YSc2N3 (space group Cmcm) by PBE => lattice constant a 4.671 Å, lattice constant b 13.91 Å, lattice constant c 4.671 Å
(110) B2 PdAl surface, slab thickness = 12.9 Å by PBEsol => mean distance to the nearest neighbour 2.590 Å, distance between the film's outermost nuclei 10.84 Å, shortest distance between two atoms 2.526 Å